DFT results

r²SCANh predicts that a neutral O vacancy (site 3 of 8) in Ag2Te3Mo3O16 (C2) (24-atom cell) has a computed gap between filled and empty levels of 1.784 eV and a net spin moment of the cell of 2 μB.
DFT (LDA) gives the neutral N vacancy (V_N) in PbC₂N₂S₂ (No. 15) (28-atom cell) a computed gap between filled and empty levels of 0.204 eV.